Computed values

Ti substituting for Al at the metastable form of the coincidence interface of RuAl(110) with O-terminated α-quartz SiO2(0001), area per solute 1.26 nm², supercell with 10:6 surface cells, rotation angle 0°, in-plane strains in SiO2 of 1.1% and -1% | DFT-r2SCAN (remark: not checked against measurements; an idealized interface, with no sites tried inside the SiO2; the partner has distorted; the clean interface may be only metastable; may not be fully relaxed; the host has moments that may be an artifact; the interface was relaxed in a higher electronic state; the conductor would break within itself first; the fracture surfaces are metastable; the bare oxygen-rich face may have a lower form) | free-surface segregation energy from a substitutional site in bulk RuAl (negative if bound) (solute on the RuAl fracture surface) 0.10 eV
Cu on the Al site at the coincidence interface between RuAl(110) and Ti-terminated TiN(111), area per solute 1.64 nm², supercell with 13:21 surface cells, rotation angle 11.3°, in-plane strains in TiN of 1.7% and -1.2% | DFT-r2SCAN (remark: not checked against measurements; an idealized interface, with no sites tried inside the TiN; the conductor would break within itself first) | free-surface segregation energy from a substitutional site in bulk RuAl (negative if bound) (solute on the TiN fracture surface) 1.03 eV
Si-for-Ru substitution at the CSL interface of RuAl(110) and WC-type TaN(0001) (Ta-terminated), area per solute 1.51 nm², supercell with 6:10 surface cells, rotation angle 24.7°, in-plane strains in TaN of 1.6% and -0.5% | DFT-r2SCAN (remark: not checked against measurements; an idealized interface, with no sites tried inside the TaN; a lower, rearranged form isn't counted; the host has moments that may be an artifact; the conductor would break within itself first) | free-surface segregation energy from a substitutional site in bulk RuAl (negative if bound) (solute on the RuAl fracture surface) -1.60 eV